DFT results

Within DFT-r2SCAN, tetragonal Hf1 Mo1 Ni1 Si2 [I-4m2] (fixed HfCoNiSi2 cell) is found to have a nearest-neighbor distance averaged over all atoms of 2.346 Å and an avg. NN distance at the Mo site (4 neighbors) of 2.281 Å.
Within optB88-vdW, tetragonal Al2 Pt1 Sr1 Zn1 [I4mm] is found to have a density of states within about 0.2 eV of the Fermi energy of 0.535 states/eV per atom.